{"compound": "α-cristobalite SiO2(101) surface with 4.9 single silanol groups/nm²", "system": "reaction Zn-O-H* + SiCl4 → Zn-O-SiCl3* + HCl (next cycle's ligand exchange; following O-H* + ZnMe2 → O-ZnMe* + CH4 and then O-ZnMe* + H2O → O-Zn(OH)* + CH4; the grafted Zn is bonded to one O and one OH of the surface), simulation box cross-sectional area: 1.63 nm2", "method": "RPBE//r²SCAN+rVV10", "remark": "not checked against measurements", "adsorption energy before reaction (negative if bound) [eV]": 0.29, "reaction energy (from the separated reactants to the separated products, at the best site found) [eV]": -0.18}
{"compound": "clean GaN(10-10), with one Mg atom in the nearest like top site that isn't bonded to the site", "system": "reaction Ga(CH3)3(g) → Ga(CH3)2* + CH3* (dissociative adsorption; Ga(CH3)2 goes to the N atom and CH3 to the Ga atom) at two bonded surface atoms (bare Ga and bare N), 1.32 nm² cell", "method": "RPBE//r²SCAN+rVV10", "remark": "not checked against measurements", "adsorption energy before reaction (negative if bound) [eV]": -0.43, "reaction energy (from the separated reactants to the product) [eV]": -1.08}
{"compound": "pristine rutile GeO2(110)", "system": "etch step CH3F(g) → CH3 (on 1 O) + F (on 1 Ge) (CH3F breaking its C-F bond), simulation box with 1.07 nm² in-plane area", "method": "RPBE//r²SCAN+rVV10", "remark": "not checked against measurements; sensitive to the slab's thickness", "adsorption energy before reaction (negative if bound) [eV]": 0.00, "reaction energy (from the separated reactants to the product) [eV]": -0.95}
{"compound": "clean GaN(10-10)", "system": "reaction NH2N(CH3)2(g) → NH2* + N(CH3)2* (dissociative adsorption; NH2 goes to the N atom and N(CH3)2 to the Ga atom) at two bonded surface atoms (bare Ga and bare N), 1.32 nm² cell", "method": "HSE06-D3(BJ)//r²SCAN+rVV10", "remark": "not checked against measurements", "adsorption energy before reaction (negative if bound) [eV]": -2.29, "reaction energy (from the separated reactants to the product) [eV]": -2.21}
{"compound": "Si(111), with one H on each top Si atom", "system": "reaction Si-H* + Zr(NMe2)4 → Si-Zr(NMe2)3* + HNMe2 (ligand exchange on a hydrogen-ended surface), 1.15 nm² cell", "method": "rev-vdW-DF2//r²SCAN+rVV10", "remark": "not checked against measurements", "adsorption energy before reaction (negative if bound) [eV]": -0.65, "reaction energy (from the separated reactants to the separated products) [eV]": -0.27, "reaction energy (from the separated reactants to the adsorbed products, before desorption) [eV]": -0.57, "desorption energy of the gaseous product [eV]": 0.30}
{"compound": "otherwise H-covered Ge(001) with a (2×1) reconstruction", "system": "reaction GeH3SiH3(g) → GeH3* + SiH3* (dissociative adsorption) at the two atoms of one dimer (bare Ge and bare Ge), slab model with a 2.56 nm² lateral cell", "method": "r²SCAN+rVV10", "remark": "not checked against measurements", "adsorption energy before reaction (negative if bound) [eV]": -0.54, "reaction energy (from the separated reactants to the product) [eV]": -2.13}
{"compound": "clean InP(110)", "system": "reaction WF6 → WF5* + F* (dissociative adsorption), slab model with a 1.47 nm² lateral cell", "method": "RPBE//r²SCAN+rVV10", "remark": "not checked against measurements", "adsorption energy before reaction (negative if bound) [eV]": 0.38, "reaction energy (from the separated reactants to the product) [eV]": 0.48}
{"compound": "clean InN(10-10)", "system": "reaction SiH4(g) → SiH3* + H* (dissociative adsorption; SiH3 goes to the In atom and H to the N atom) at two top atoms that face each other across a trough (bare In and bare N), 1.61 nm² cell", "method": "HSE06-D3(BJ)//r²SCAN+rVV10", "remark": "not checked against measurements", "adsorption energy before reaction (negative if bound) [eV]": -0.56, "reaction energy (from the separated reactants to the product, at the best site found) [eV]": -2.21}
{"compound": "ZnF2(110) facet", "system": "ligand transfer F* + B(CH3)3 → CH3* + BF(CH3)2, which hands CH3 to a top Zn atom (originally bonded to 5 F), periodic surface cell, 1.65 nm² in area", "method": "HSE06-D3(BJ)//r²SCAN+rVV10", "remark": "not checked against measurements", "adsorption energy before reaction (negative if bound) [eV]": -0.70, "reaction energy (from the separated reactants to the separated products) [eV]": 0.62, "reaction energy (from the separated reactants to the adsorbed products, before desorption) [eV]": -0.10, "desorption energy of the gaseous product [eV]": 0.72}
{"compound": "clean InSb(110) surface", "system": "reaction GaCl3(g) → GaCl2* + Cl* (dissociative adsorption; GaCl2 goes to the Sb atom and Cl to the In atom) at two bonded surface atoms (bare In and bare Sb), slab model with a 1.80 nm² lateral cell", "method": "HSE06-D3(BJ)//r²SCAN+rVV10", "remark": "not checked against measurements", "adsorption energy before reaction (negative if bound) [eV]": -2.26, "reaction energy (from the separated reactants to the product) [eV]": -1.86}
{"compound": "(0001) surface of fluorinated α-Al2O3, 10.2 F atoms/nm²", "system": "ligand transfer F* + BCl3 → Cl* + BFCl2, which hands Cl to a top Al atom (originally bonded to 2 O and 2 F; already with 1 Cl in place of as many F), periodic surface cell, 1.37 nm² in area", "method": "r²SCAN+rVV10", "remark": "not checked against measurements; the starting surface has a lower form", "adsorption energy before reaction (negative if bound) [eV]": -0.51, "reaction energy (from the separated reactants to the separated products) [eV]": 0.68, "reaction energy (from the separated reactants to the adsorbed products, before desorption) [eV]": 0.34, "desorption energy of the gaseous product [eV]": 0.34}
{"compound": "bare β-Ga2O3(010)", "system": "ligand transfer O* + COF2 → O-COF* + F*, which hands F to a top Ga atom (originally bonded to 3 O), 1.37 nm² cell", "method": "r²SCAN+rVV10", "remark": "not checked against measurements; the surface is metastable, as it has a lower form", "adsorption energy before reaction (negative if bound) [eV]": -0.90, "reaction energy (from the separated reactants to the product) [eV]": -3.65}
{"compound": "clean GaSb(110) surface", "system": "etch step *Ga + *SbH2 + HCl(g) → *Ga-Cl + SbH3(g) (HCl turning SbH2 into SbH3; once the site has reacted with 2 HCl), simulation box with 1.58 nm² in-plane area", "method": "RPBE//r²SCAN+rVV10", "remark": "not checked against measurements", "adsorption energy before reaction (negative if bound) [eV]": 0.00, "reaction energy (from the separated reactants to the separated products) [eV]": 0.36, "reaction energy (from the separated reactants to the separated products, at the best site found) [eV]": -0.50, "reaction energy (from the separated reactants to the adsorbed products, before desorption) [eV]": 0.65}
{"compound": "hydroxylated (110) face of rutile SnO2 with 4.7 terminal OH and 4.7 bridging OH per nm²", "system": "reaction OH* + AcOH → OAc* + H2O (surface group's replacement), slab model with a 1.29 nm² lateral cell", "method": "ωB97M-V//r²SCAN+rVV10", "remark": "not checked against measurements; sensitive to the slab's thickness", "adsorption energy before reaction (negative if bound) [eV]": -0.71, "reaction energy (from the separated reactants to the separated products) [eV]": -0.28, "reaction energy (from the separated reactants to the adsorbed products, before desorption) [eV]": -0.44, "desorption energy of the gaseous product [eV]": 0.16}
{"compound": "a-InGaZnO4 slab with a surface OH concentration of 6.9 per nm²", "system": "reaction O-H* + GaCl3 → O-GaCl2* + HCl (first ligand exchange), simulation box cross-sectional area: 1.16 nm2", "method": "HSE06-D3(BJ)//r²SCAN+rVV10", "remark": "not checked against measurements; includes a rearrangement of the surface; one patch of a glass that a learned potential made", "adsorption energy before reaction (negative if bound) [eV]": -2.24}
{"compound": "m-HfO2(-111) surface with mixed hydroxylation, 2.3 bridging and 2.3 terminal OH per nm²", "system": "reaction O-AlMe(OiPr)* + H2O → O-Al(OH)(OiPr)* + CH4 (co-reactant's ligand exchange; following O-H* + AlMe2(OiPr) → O-AlMe(OiPr)* + CH4; the grafted Al is bonded to one O and one OH of the surface), slab model with a 1.31 nm² lateral cell", "method": "RPBE//r²SCAN+rVV10", "remark": "not checked against measurements", "adsorption energy before reaction (negative if bound) [eV]": -0.69, "reaction energy (from the separated reactants to the separated products) [eV]": -1.19, "reaction energy (from the separated reactants to the adsorbed products, before desorption) [eV]": -1.00, "desorption energy of the gaseous product [eV]": -0.19}